Computed values

tetragonal LaCuOSe (102) deposited on tetragonal Ba2ZnN2 (001) was studied in r2SCAN+rVV10, where its interface separation energy equals 1.19 J/m², its minimum atom–atom distance between film and substrate equals 1.95 angstrom and its dipole-induced potential shift at the interface equals 1.85 eV. a Ti2Pd/AlGaN2 (000-1) stack was studied in r2SCAN with HSE06 band edges (remark: this method failed its lab check), where its electron barrier height equals 1.33 eV and its hole barrier height equals 2.85 eV. Within r2SCAN+rVV10 with HSE06 band edges, Pm-3m NiAl(110) on I-42d CuBSe2(110) (remark: this method failed a lab check: a barrier's change between two metals on one substrate) is found to have an electron barrier height of 1.37 eV and a hole barrier height of 0.97 eV. orthorhombic Ag3Sn (100) deposited on orthorhombic SrSn (010) was studied in r2SCAN+rVV10, where its interface separation energy equals 1.10 J/m², its minimum atom–atom distance between film and substrate equals 3.03 angstrom and its contact potential across the interface equals 2.44 eV.